First-principles data

Pt2Se3Te (P-3m1), neutral Se-on-Pt antisite (site 1 of 3), 36-atom cell, from the pure elements by PET-OMAD-S (machine-learned potential) (remark: doubtful: it includes the strain energy of another functional's geometry) → formation energy 1.68 eV
cubic ordered Sn0.375Si0.125Ge0.5 (No. 215), Al(Sn), 1 in 12 by PBE+D3(BJ) (remark: doubtful) → density of states within about 0.4 eV of the Fermi energy 0.128 states/eV per atom
tetragonal PtCoFe6 (No. 123), neutral V(Pt), 32-atom cell, from the pure elements by PBEsol → formation energy 2.31 eV
rhombohedral Ni3Ir(11-20) surface (No. 166), 5.2 Å film by PBE → surface energy σ 2.37 J m⁻²
tetragonal RuTiSn2Ba4O12 (No. 139) by PBE → net magnetic moment μ 0.11 μB per atom
orthorhombic In2YN3 (No. 63) by PBE → volume per atom 15.9 Å^3/atom
rhombohedral ordered Ga0.5Al1.5O3(11-20) surface (No. 148), 4.8 Å film by PBE0@PBE → valence band maximum below the vacuum level 8.62 eV
tetragonal PbCd3S2Se2 (No. 139) by PBEsol → formation energy -0.49 eV atom⁻¹
SrCeO3 (P3m1), Ba substituting for Sr, 1 in 6 by r2SCAN+D3(BJ) → computed largest Eg near the Fermi energy 2.133 eV, computed E_gap (HOMO-LUMO) 2.133 eV
HfNb2Mo3N6 (P-62m) by optB88-vdW → computed bandgap energy 0.00 eV
monoclinic ordered In0.8Ga0.2Te(100) surface (No. 12), 6.2 Å film by PBEsol → average nearest-neighbor distance 2.889 Å, film thickness measured between the outermost atomic centers 5.256 Å, shortest interatomic distance 2.692 Å
hexagonal diamond Sn (P63/mmc) by PBEsol → a 4.603 Å, c-axis lattice parameter 7.561 Å, density 5.683 g/cm³, average nearest-neighbor distance 2.821 Å, d_min (non-H atoms only) 2.821 Å; vs expt.: Sn (white tin, I41/amd): density = 7.3 g/cm³ (293 K)
rhombohedral B2NP (No. 160) by PET-OMat-S (machine-learned potential) → bulk modulus K 216 GPa
hexagonal Hf3Sb (No. 194) by PBEsol → density of states within about 0.2 eV of the Fermi energy 1.202 states/eV per atom
orthorhombic TiB (titanium monoboride) (No. 62), (001) surface, 6.8 Å film by PBEsol → surface energy σ 3.42 J m⁻²
monoclinic Al2InYGa2N6 (No. 8) by PBE (remark: doubtful: it includes the strain energy of another functional's geometry) → alloy formation enthalpy from the C2/m parent compounds GaInAlN3 and GaYAlN3 -1.053 meV/atom